DFT results

r²SCAN gives Co2H (Pnnm) a maximum local magnetic moment of 1.70 μB, a spontaneous magnetization of 1.66 T, an abs(P(EF)) of 64 % and an E(lowest non-FM order) − E(FM) of 144.5 meV per magnetic atom.